Within PBE, K3LiI4 (#221) (remark: doubtful: the cell and its end members may not have kept one structure) is found to have an energy of mixing from KI and LiI in the Fm-3m structure of 65.54 meV/atom.

Within rSCAN, KLi3I4 (#221) (remark: doubtful: it includes the strain energy of another functional's geometry) is found to have an energy of mixing from KI and LiI in the Fm-3m structure of 86.58 meV/atom.